First-principles data

PET-OMat-S (machine-learned potential) predicts that As2 Sc1 Sm1 (space group R-3m) has a shear modulus (VRH average) of 45.28 GPa, a Hill-averaged Young's modulus of 113.3 GPa, a stiffness matrix element C11 of 133.8 GPa, a stiffness matrix element C12 of 42.25 GPa, a stiffness matrix element C13 of 53.11 GPa and a stiffness matrix element C33 of 119.3 GPa.